DFT results

| Crystal | Symmetry | Case | Theory | Remark | Result |
|---|---|---|---|---|---|
| Na$_{3}$SH | Pm$\bar{3}$m | - | PBEsol | - | hole eff. mass (directional harmonic avg.) 1.363 m_e; Voigt–Reuss–Hill shear modulus 23.72 GPa; Young's modulus (Voigt–Reuss–Hill average) 56.58 GPa; C$_{11}$ 67.52 GPa; C$_{12}$ 12.31 GPa |
| Ga3BP4 | P-4m2 | - | OFR2 | - | hole eff. mass (directional harmonic avg.) 0.242 m_e |
| ordered Mg$_{0.5}$Cd$_{0.5}$SnP$_{2}$ | I$\bar{4}$ | - | r2SCAN | - | hole eff. mass (directional harmonic avg.) 0.266 m_e |
| ordered In$_{0.5}$Ga$_{0.5}$At$_{3}$ | C2 | - | r2SCAN+D3(BJ) | - | hole eff. mass (directional harmonic avg.) 0.921 m_e; largest normal-mode wavenumber at the simulation cell's Brillouin-zone center 158.2 cm^-1; mixing energy relative to InAt$_{3}$ and GaAt$_{3}$ in the C2/m structure 4.496 meV/atom |
| ordered ZnS$_{0.5}$Se$_{0.25}$Te$_{0.25}$ | Pm | - | r2SCAN+D3(BJ) | - | hole eff. mass (directional harmonic avg.) 0.355 m_e |
| ZnCu$_{2}$Cl$_{4}$ | I$\bar{4}$2m | - | PBEsol+D3 | - | hole eff. mass (directional harmonic avg.) 1.440 m_e |
| InScMgS$_{4}$ | Imma | - | r2SCAN | - | hole eff. mass (directional harmonic avg.) 0.485 m_e |
| ordered Cs$_{0.5}$Na$_{0.5}$S | Imm2 | - | PBEsol | doubtful: two programs disagree under PBEsol | hole eff. mass (directional harmonic avg.) 1.997 m_e |
| ordered BeZnTe$_{0.5}$Se$_{1.5}$ | Pm | - | MN12-L | - | hole eff. mass (directional harmonic avg.) 0.362 m_e |
| SrInClBr2 | P21/m | - | r2SCAN-L | - | hole eff. mass (directional harmonic avg.) 5.136 m_e |
| TlK$_{3}$Sr$_{2}$O$_{4}$ | Cm | - | r2SCAN+D3(BJ) | doubtful | hole eff. mass (directional harmonic avg.) 2.414 m_e |
| ThCs$_{2}$Rb$_{2}$O$_{4}$ | C2/m | - | PBEsol | doubtful | hole eff. mass (directional harmonic avg.) 2.244 m_e |
| BaH$_{2}$CdO$_{2}$Cl$_{2}$ | P3m1 | - | PBEsol | - | hole eff. mass (directional harmonic avg.) 2.520 m_e; Voigt–Reuss–Hill shear modulus 7.34 GPa; Young's modulus (Voigt–Reuss–Hill average) 20.80 GPa; C$_{11}$ 54.41 GPa; C$_{12}$ 44.15 GPa |
| MgCd$_{2}$SeTe$_{2}$ | C2 | - | PBEsol | - | hole eff. mass (directional harmonic avg.) 0.424 m_e; Voigt–Reuss–Hill shear modulus 18.68 GPa; Young's modulus (Voigt–Reuss–Hill average) 49.62 GPa; Poisson's ratio ν$_{H}$ in the Hill approximation 0.328; v$_{L}$ (polycrystal) 3.497 km s⁻¹ |
| Ca$_{2}$BaS$_{3}$ | Immm | - | HLE16 | - | hole eff. mass (directional harmonic avg.) 1.105 m_e |
| Li2SiN2 | I4/mmm | on the lattice of Li2CN2 | PBEsol | - | hole eff. mass (directional harmonic avg.) 1.382 m_e |
| NaLiH$_{6}$PtO$_{6}$ | P3 | - | r2SCAN | doubtful | hole eff. mass (directional harmonic avg.) 3.029 m_e |
| AlNaSe$_{2}$ | R$\bar{3}$m | - | PBEsol | - | hole eff. mass (directional harmonic avg.) 0.528 m_e; Voigt–Reuss–Hill shear modulus 32.79 GPa; Young's modulus (Voigt–Reuss–Hill average) 80.88 GPa; C$_{11}$ 113.2 GPa; C$_{12}$ 33.32 GPa |
| RbBaSrO6I | R3 | - | WC | doubtful | hole eff. mass (directional harmonic avg.) 3.198 m_e |
| ordered Mg$_{0.2}$Cd$_{0.2}$Zn$_{0.6}$O | Imm2 | - | HLE17 | - | hole eff. mass (directional harmonic avg.) 1.004 m_e |
| YMg2SbO6 | R3 | - | r2SCAN | doubtful | hole eff. mass (directional harmonic avg.) 3.779 m_e |
| RhNaSe$_{2}$ | P$\bar{3}$m1 | - | r2SCAN | - | hole eff. mass (directional harmonic avg.) 1.491 m_e |
| AuKRbP | P2$_{1}$/m | - | BEEF-vdW | - | hole eff. mass (directional harmonic avg.) 1.579 m_e; Voigt–Reuss–Hill shear modulus 7.84 GPa; Young's modulus (Voigt–Reuss–Hill average) 20.75 GPa; Poisson's ratio ν$_{H}$ in the Hill approximation 0.323; v$_{L}$ (polycrystal) 2.548 km s⁻¹ |
| Mg$_{3}$BaTe$_{4}$ | P6$_{3}$/mmc | - | r2SCAN | - | hole eff. mass (directional harmonic avg.) 0.319 m_e |